An O atom (neighbours Zn at 1.92 Å (which has 4 O), In at 2.00 Å (4 O), In at 2.07 Å (6 O)) in amorphous InGaZnO4 (defect-free, quenched sample 8, 1 eV broadening, energy scale calibrated to ZnO's measured peak) was studied in r2SCAN with a full core hole (remark: not checked against measurements; a learned potential made the glass), where its peak cross-section of the O K-edge absorption (1st of 4 peaks) equals 0.83 Mb, its peak cross-section of the O K-edge absorption (2nd of 4 peaks) equals 0.68 Mb, its peak cross-section of the O K-edge absorption (3rd of 4 peaks) equals 0.67 Mb and its peak cross-section of the O K-edge absorption (4th of 4 peaks) equals 0.46 Mb.